DFT results

formula; symmetry; theory; remark; result
Sc3AgAl3Ge2 (scandium silver aluminum germanide); P-62m, No. 189; LDA; -; electronic DOS in a window of about ±0.2 eV centered on the Fermi energy 0.543 states/eV per atom
C2ClNO; P-1, No. 2; r2SCAN+D3(BJ); without LO-TO splitting; highest Γ-point phonon frequency 2302 cm⁻¹